{"formula": "c-Si", "case": "N_Si-Pt_Si pair, charge 0, spin 1/2, about C1 symmetry, nucleus: Si with 4 Si at 2.35 to 2.37 Å, 3.83 Å from the atom with the most spin", "xc": "PBEsol on HSE06 geometries", "remark": "this charge is never the stable one; the isotropic part lacks core polarization", "isotropic hyperfine interaction with the ²⁹Si nucleus [MHz]": -33.6, "b(²⁹Si) (A∥ = a + 2b) [MHz]": -3.66}